{"formula": "CsKLi2Cl4", "sg": "Cmmm", "xc": "r²SCAN", "remark": "doubtful: the cell and its end members may not have kept one structure", "CsK3Cl4–CsLi3Cl4 mixing energy (Cmmm endmembers as reference) [meV/atom]": 114.7}
{"formula": "LiK2CsCl4", "sg": "Cmmm", "xc": "PBEsol", "remark": "doubtful: the cell and its end members may not have kept one structure", "CsK3Cl4–CsLi3Cl4 mixing energy (Cmmm endmembers as reference) [meV/atom]": -3.762}